DFT results

the transition state of the gas-phase reaction SiCl3(CH2CH2CH3) + Si(NH2)4 → Si(NH2)3(NHSiCl2(CH2CH2CH3)) + HCl, singlet path, step 2 of 2; second reactant: a molecular model of an amino group; surface modeled: silicon nitride / ωB97X-D3(BJ) / magnitude of ν_imag: 229 cm-1 / Hirshfeld charge of the first reactant fragment: -0.23 e
zinc-blende GaP, aluminum interstitial (Alᵢ), best-case growth conditions for incorporation, μ_Al = -0.44 eV with the elemental standard state as zero / r2SCAN with HSE06 band edges (remark: a lower state may be missing; the defect may not keep this charge in a larger cell; not checked against measurements) / formation energy at the VBM for charge state -2: 9.57 eV
clean Si(001)-2×1 with rebonded SB steps, reaction Si2H6(g) → Si2H5* + H* (dissociative adsorption) at two neighbouring rebonded atoms at a step's foot (bare Si and bare Si), 4.73 nm² cell / HSE06-D3(BJ)//r2SCAN+rVV10 (remark: r2SCAN+rVV10 missed its lab check on barriers; the steps were kept buckled, though a level form with spins is lower in some methods) / E_TS − E(separated reactants): -0.71 eV
gas-phase electron-impact dissociative ionization e + ZrCl(NH₂)₃ → ZrCl(NH₂)₂⁺ + NH₂ + 2e / CCSD(T)//ωB97X-D3(BJ) (remark: not checked against measurements) / thermochemical onset at 0 K: 10.75 eV